Calculated properties

Task: estimate the r²SCAN result for BiZr2O2 in I4/mmm.
Answer: Bi-site V_zz -29.5 ×10²¹ V/m², asymmetry parameter η of the Bi EFG tensor 0.00, Bi NQCC (absolute value) 301 MHz, highest nuclear quadrupole resonance frequency of bismuth 50.2 MHz, Zr-site V_zz -1.47 ×10²¹ V/m² and asymmetry parameter η of the Zr EFG tensor 0.00

Task: estimate the r²SCAN+rVV10 result for C12H12N2O8S in P-1, #2.
Answer: S-site V_zz -2.06 ×10²¹ V/m², asymmetry parameter η of the S EFG tensor 0.68, S NQCC (absolute value) 3.46 MHz and highest nuclear quadrupole resonance frequency of sulfur 1.86 MHz

Task: estimate the r²SCAN+rVV10 result for RbPaCl14 in P1, #1.
Answer: Rb-site V_zz -1.61 ×10²¹ V/m², asymmetry parameter η of the Rb EFG tensor 0.77, Rb NQCC (absolute value) 5.21 MHz and highest nuclear quadrupole resonance frequency of rubidium 2.85 MHz

Q: What does r²SCAN+rVV10 give for BiPoI in P3m1, #156?
A: The Bi-site V_zz is 5.42 ×10²¹ V/m², the asymmetry parameter η of the Bi EFG tensor is 0.00, the Bi NQCC (absolute value) is 55.3 MHz, the highest nuclear quadrupole resonance frequency of bismuth is 9.21 MHz, the Po-site V_zz is -0.81 ×10²¹ V/m² and the asymmetry parameter η of the Po EFG tensor is 0.00.

Q: What does r²SCAN give for HfTaCu in P4/nmm, #129?
A: The Hf-site V_zz is 3.66 ×10²¹ V/m², the asymmetry parameter η of the Hf EFG tensor is 0.00, the Hf NQCC (absolute value) is 298 MHz, the highest nuclear quadrupole resonance frequency of hafnium is 63.9 MHz, the Ta-site V_zz is 16.3 ×10²¹ V/m² and the asymmetry parameter η of the Ta EFG tensor is 0.00.

Task: estimate the r²SCAN result for CaLaMg2Sn2 in P-3m1.
Answer: Ca-site V_zz -0.99 ×10²¹ V/m², asymmetry parameter η of the Ca EFG tensor 0.00, Ca NQCC (absolute value) 0.973 MHz, highest nuclear quadrupole resonance frequency of calcium 0.208 MHz, La-site V_zz -2.71 ×10²¹ V/m² and asymmetry parameter η of the La EFG tensor 0.00

Q: What does r²SCAN give for Li4Y3AsS8 in R-3m, #166?
A: The Y-site V_zz is 1.97 ×10²¹ V/m², the asymmetry parameter η of the Y EFG tensor is 0.06, the As-site V_zz is -1.66 ×10²¹ V/m², the asymmetry parameter η of the As EFG tensor is 0.00, the As NQCC (absolute value) is 12.5 MHz and the highest nuclear quadrupole resonance frequency of arsenic is 6.24 MHz.

Q: What does r²SCAN give for WMnPd6 in P4/mmm, #123?
A: The W-site V_zz is 4.10 ×10²¹ V/m², the asymmetry parameter η of the W EFG tensor is 0.00, the Mn-site V_zz is 1.10 ×10²¹ V/m², the asymmetry parameter η of the Mn EFG tensor is 0.00, the Mn NQCC (absolute value) is 8.77 MHz and the highest nuclear quadrupole resonance frequency of manganese is 2.63 MHz.

Q: What does r²SCAN give for RuCuZnAl in Pmmm?
A: The Ru-site V_zz is 2.30 ×10²¹ V/m², the asymmetry parameter η of the Ru EFG tensor is 0.58, the Ru NQCC (absolute value) is 25.6 MHz, the highest nuclear quadrupole resonance frequency of ruthenium is 7.26 MHz, the Cu-site V_zz is 4.87 ×10²¹ V/m² and the asymmetry parameter η of the Cu EFG tensor is 0.37.

Task: estimate the r²SCAN+rVV10 result for C14H10ClN3Pd in C2/c, #15.
Answer: Cl-site V_zz 13.4 ×10²¹ V/m², asymmetry parameter η of the Cl EFG tensor 0.06, Cl NQCC (absolute value) 26.5 MHz and highest nuclear quadrupole resonance frequency of chlorine 13.3 MHz

Task: estimate the r²SCAN result for Na2MgPaS4 in P2/m, #10.
Answer: Mg-site V_zz 0.37 ×10²¹ V/m², asymmetry parameter η of the Mg EFG tensor 0.48, Mg NQCC (absolute value) 1.80 MHz and highest nuclear quadrupole resonance frequency of magnesium 0.518 MHz

Q: What does r²SCAN give for Ti3Fe2Be in P4/mmm, #123?
A: The Fe-site V_zz is -0.26 ×10²¹ V/m², the asymmetry parameter η of the Fe EFG tensor is 0.00, the Be-site V_zz is 0.11 ×10²¹ V/m², the asymmetry parameter η of the Be EFG tensor is 0.00, the Be NQCC (absolute value) is 0.141 MHz and the highest nuclear quadrupole resonance frequency of beryllium is 0.071 MHz.